According to DFT (r2SCAN), hexagonal AlCo<sub>3</sub>Sc<sub>2</sub> (P6<sub>3</sub>/mmc) has a magnetic moment per atom of 0.6 μ_B/atom.
At the hybrid DFT (HSE06) level, orthorhombic BiCaCs (Pnma) shows a calculated energy band gap of 1.7 eV.